Simulation summary

A Ga atom (neighbours O at 1.83, 1.91, 1.91, 1.99 and 2.13 Å; H at 2.13 Å; nearest metal Ga at 2.89 Å; 2.13 Å from the defect) at interstitial H (charge 0; as H on metal; nearest metals In at 2.0 Å, Ga at 2.1 Å, Ga at 2.7 Å, Ga at 2.7 Å and In at 2.8 Å) in amorphous phase of InGaZnO4 (3 K/ps quench) was studied in LAK on r2SCAN geometries (remark: a learned potential made the glass; the structure isn't a minimum in HSE06; the isotropic part lacks core polarization; this form is never the stable one in HSE06), where its isotropic hyperfine coupling a_iso of gallium-69 equals -73.1 MHz, its ⁶⁹Ga hyperfine tensor principal component with the smallest absolute value equals -68.3 MHz, its gallium-69 principal hyperfine parameter A of intermediate magnitude equals -75.3 MHz and its gallium-69 principal hyperfine parameter A of largest magnitude equals -75.7 MHz.
A Ga atom (neighbours O at 1.80, 1.90 and 1.91 Å; H at 1.92 Å; nearest metal Ga at 2.77 Å; 1.62 Å from the defect) with the most spin in its sphere at an O vacancy holding one H (charge 0; as H on metal; the missing O was bonded to 4 Ga; nearest metals Ga at 1.6 Å, Ga at 2.0 Å, Ga at 2.2 Å, Ga at 2.2 Å and Ga at 3.3 Å) in amorphous Ga2O3 was studied in r2SCAN meta-GGA (remark: not checked against measurements; a learned potential made the glass; it may ionize in a larger cell; this method's Ga and In couplings were 30 to 70% too small in two measured radicals; the isotropic part lacks core polarization; this form is never the stable one in HSE06), where its isotropic hyperfine coupling a_iso of gallium-69 equals 1959 MHz, its ⁶⁹Ga hyperfine tensor principal component with the smallest absolute value equals 1902 MHz, its gallium-69 principal hyperfine parameter A of intermediate magnitude equals 1904 MHz and its gallium-69 principal hyperfine parameter A of largest magnitude equals 2071 MHz.
A Ga atom (neighbours O at 1.81, 1.88, 1.92 and 1.92 Å; H at 2.00 Å; nearest metal Ga at 2.86 Å; 1.89 Å from the defect) at an O vacancy holding one H (charge 0; as H on metal; the missing O was bonded to 3 Ga; nearest metals Ga at 1.9 Å, Ga at 1.9 Å, Ga at 2.5 Å, Ga at 3.3 Å and Ga at 3.3 Å) in a-In–Ga–Zn–O with cation ratio In:Ga:Zn = 1:3:2 was studied in LAK on r2SCAN geometries (remark: not checked against measurements; a learned potential made the glass; the isotropic part lacks core polarization; this form is never the stable one in HSE06), where its isotropic hyperfine coupling a_iso of gallium-69 equals 69.6 MHz, its ⁶⁹Ga hyperfine tensor principal component with the smallest absolute value equals 65.5 MHz, its gallium-69 principal hyperfine parameter A of intermediate magnitude equals 65.9 MHz and its gallium-69 principal hyperfine parameter A of largest magnitude equals 77.4 MHz.
Within HSE06 on r2SCAN geometries, a Ga atom (neighbours O at 1.81, 1.82 and 1.87 Å; nearest metal Ga at 2.80 Å; 1.83 Å from the defect) with the most spin in its sphere at an O vacancy holding one H (charge 0; as H on metal; the missing O was bonded to 2 Ga and 1 Zn; nearest metals Ga at 1.7 Å, Ga at 1.8 Å, Zn at 2.4 Å, Ga at 2.9 Å and Ga at 3.1 Å) in gallium zinc oxide (amorphous, 5 Ga per 1 Zn) (remark: not checked against measurements; a learned potential made the glass; this method's Ga and In couplings were 30 to 70% too small in two measured radicals; the isotropic part lacks core polarization; this form is never the stable one in HSE06) is found to have an isotropic hyperfine coupling a_iso of gallium-69 of 1134 MHz, a ⁶⁹Ga hyperfine tensor principal component with the smallest absolute value of 1061 MHz, a gallium-69 principal hyperfine parameter A of intermediate magnitude of 1062 MHz and a gallium-69 principal hyperfine parameter A of largest magnitude of 1279 MHz.
A Ga atom (neighbours O at 1.81, 1.82 and 1.87 Å; nearest metal Ga at 3.12 Å; 1.87 Å from the defect) at an O vacancy (charge +1; the missing O was bonded to 1 In and 2 Ga; nearest metals Ga at 1.8 Å, Ga at 1.9 Å, In at 2.3 Å, In at 3.5 Å and Ga at 3.6 Å) in amorphous In-Ga oxide (In:Ga = 1:1) was studied in HSE06 on r2SCAN geometries (remark: not checked against measurements; a learned potential made the glass; this method's Ga and In couplings were 30 to 70% too small in two measured radicals; the isotropic part lacks core polarization; this form is never the stable one in HSE06), where its isotropic hyperfine coupling a_iso of gallium-69 equals 508 MHz, its ⁶⁹Ga hyperfine tensor principal component with the smallest absolute value equals 467 MHz, its gallium-69 principal hyperfine parameter A of intermediate magnitude equals 473 MHz and its gallium-69 principal hyperfine parameter A of largest magnitude equals 584 MHz.
The metal with the most spin at an O vacancy (charge +1) in indium gallium oxide (amorphous, 1 In per 5 Ga) was studied in r2SCAN meta-GGA (remark: not checked against measurements; a learned potential made the glass; this method's Ga and In couplings were 30 to 70% too small in two measured radicals; the isotropic part lacks core polarization; such forms are almost never the stable ones; some sites may ionize in a larger cell; some sites aren't minima in HSE06), where its isotropic ⁶⁹Ga hyperfine coupling (mean over 21 sites where that is Ga) equals 2085 MHz, its isotropic ⁶⁹Ga hyperfine coupling (lowest of 21 sites where that is Ga) equals 1089 MHz, its isotropic ⁶⁹Ga hyperfine coupling (highest of 21 sites where that is Ga) equals 3987 MHz, its scatter (1σ) of the isotropic ⁶⁹Ga hyperfine coupling (over 21 sites where that is Ga) equals 805 MHz, its isotropic ⁶⁹Ga hyperfine coupling (mean over the 18 sites where it's bonded to 3 O) equals 2158 MHz and its isotropic ⁶⁹Ga hyperfine coupling (mean over the 3 sites where it's bonded to 4 O) equals 1645 MHz.
Within HSE06 on r2SCAN geometries, a Ga atom (neighbours O at 1.86, 1.88, 2.01 and 2.14 Å; H at 1.59 Å; nearest metal Ga at 2.86 Å; 1.59 Å from the defect) at an O vacancy holding one H (charge 0; as H on metal; the missing O was bonded to 2 Ga and 1 Zn; nearest metals Ga at 1.9 Å, Ga at 1.9 Å, Zn at 2.0 Å, Ga at 3.6 Å and Ga at 3.6 Å) in amorphous Ga-Zn oxide (Ga:Zn = 1:1) (remark: not checked against measurements; a learned potential made the glass; it may ionize in a larger cell; this method's Ga and In couplings were 30 to 70% too small in two measured radicals; the isotropic part lacks core polarization; this form is never the stable one in HSE06) is found to have an isotropic hyperfine coupling a_iso of gallium-69 of 553 MHz, a ⁶⁹Ga hyperfine tensor principal component with the smallest absolute value of 537 MHz, a gallium-69 principal hyperfine parameter A of intermediate magnitude of 538 MHz and a gallium-69 principal hyperfine parameter A of largest magnitude of 586 MHz.
A Ga atom (neighbours O at 1.85, 1.85 and 1.88 Å; nearest metal Zn at 2.79 Å; 1.74 Å from the defect) with the most spin in its sphere at an O vacancy (charge +1; the missing O was bonded to 1 Ga and 2 Zn; nearest metals Zn at 1.7 Å, Ga at 1.7 Å, Zn at 2.3 Å, Zn at 2.6 Å and Ga at 3.3 Å) in a-In–Ga–Zn–O with cation ratio In:Ga:Zn = 1:3:6 was studied in r2SCAN meta-GGA (remark: not checked against measurements; a learned potential made the glass; this method's Ga and In couplings were 30 to 70% too small in two measured radicals; the isotropic part lacks core polarization; this form is never the stable one in HSE06), where its isotropic hyperfine coupling a_iso of gallium-69 equals 1465 MHz, its ⁶⁹Ga hyperfine tensor principal component with the smallest absolute value equals 1399 MHz, its gallium-69 principal hyperfine parameter A of intermediate magnitude equals 1400 MHz and its gallium-69 principal hyperfine parameter A of largest magnitude equals 1596 MHz.
Within r2SCAN meta-GGA, a Ga atom (neighbours O at 1.80, 1.85, 1.91 and 1.93 Å; nearest metal In at 3.02 Å; 1.91 Å from the defect) at an O vacancy (charge +1; the missing O was bonded to 1 In, 1 Ga and 2 Zn; nearest metals Ga at 1.9 Å, In at 2.0 Å, Zn at 2.0 Å, Zn at 2.8 Å and Zn at 2.9 Å) in amorphous In-Ga-Zn oxide (In:Ga:Zn = 5:1:6) (remark: not checked against measurements; a learned potential made the glass; it may ionize in a larger cell; this method's Ga and In couplings were 30 to 70% too small in two measured radicals; the isotropic part lacks core polarization; this form is never the stable one in HSE06) is found to have an isotropic hyperfine coupling a_iso of gallium-69 of 138 MHz, a ⁶⁹Ga hyperfine tensor principal component with the smallest absolute value of 123 MHz, a gallium-69 principal hyperfine parameter A of intermediate magnitude of 125 MHz and a gallium-69 principal hyperfine parameter A of largest magnitude of 166 MHz.
A Ga atom (neighbours O at 1.89, 1.91 and 1.93 Å; nearest metal Zn at 2.81 Å; 2.07 Å from the defect) with the most spin in its sphere at an O vacancy holding one H (charge 0; as H on metal; the missing O was bonded to 2 Ga and 1 Zn; nearest metals Ga at 1.7 Å, Ga at 2.1 Å, Zn at 2.2 Å, Ga at 3.1 Å and Ga at 3.3 Å) in gallium zinc oxide (amorphous, 2 Ga per 1 Zn) was studied in r2SCAN meta-GGA (remark: not checked against measurements; a learned potential made the glass; it may ionize in a larger cell; this method's Ga and In couplings were 30 to 70% too small in two measured radicals; the isotropic part lacks core polarization; this form is never the stable one in HSE06), where its isotropic hyperfine coupling a_iso of gallium-69 equals 3325 MHz, its ⁶⁹Ga hyperfine tensor principal component with the smallest absolute value equals 3265 MHz, its gallium-69 principal hyperfine parameter A of intermediate magnitude equals 3266 MHz and its gallium-69 principal hyperfine parameter A of largest magnitude equals 3446 MHz.
Within HSE06 on r2SCAN geometries, a Ga atom (neighbours O at 1.84, 1.85 and 1.87 Å; nearest metal Ga at 2.75 Å; 1.77 Å from the defect) with the most spin in its sphere at an O vacancy (charge +1; the missing O was bonded to 2 In and 2 Ga; nearest metals Ga at 1.8 Å, In at 2.1 Å, In at 2.2 Å, Ga at 2.5 Å and Ga at 3.8 Å) in indium gallium oxide (amorphous, 1 In per 2 Ga) (remark: not checked against measurements; a learned potential made the glass; this method's Ga and In couplings were 30 to 70% too small in two measured radicals; the isotropic part lacks core polarization; this form is never the stable one in HSE06) is found to have an isotropic hyperfine coupling a_iso of gallium-69 of 1497 MHz, a ⁶⁹Ga hyperfine tensor principal component with the smallest absolute value of 1431 MHz, a gallium-69 principal hyperfine parameter A of intermediate magnitude of 1437 MHz and a gallium-69 principal hyperfine parameter A of largest magnitude of 1624 MHz.
A Ga atom (neighbours O at 1.82, 1.84 and 1.94 Å; nearest metal In at 3.14 Å; 1.57 Å from the defect) with the most spin in its sphere at an O vacancy (charge +1; the missing O was bonded to 2 In and 1 Ga; nearest metals Ga at 1.6 Å, In at 2.5 Å, In at 2.6 Å, Zn at 2.9 Å and Ga at 2.9 Å) in a-In–Ga–Zn–O with cation ratio In:Ga:Zn = 2:3:1 was studied in r2SCAN meta-GGA (remark: not checked against measurements; a learned potential made the glass; this method's Ga and In couplings were 30 to 70% too small in two measured radicals; the isotropic part lacks core polarization; this form is never the stable one in HSE06), where its isotropic hyperfine coupling a_iso of gallium-69 equals 1991 MHz, its ⁶⁹Ga hyperfine tensor principal component with the smallest absolute value equals 1926 MHz, its gallium-69 principal hyperfine parameter A of intermediate magnitude equals 1929 MHz and its gallium-69 principal hyperfine parameter A of largest magnitude equals 2118 MHz.